Computed values

NaBiZr2O6 (R3), (10-10) plane strained biaxially by -1% by r2SCAN → lowest optical phonon frequency at Γ (imaginary shown as negative) 110.3 cm-1, average high-frequency dielectric constant 4.804, n_∞ (orientational average) 2.192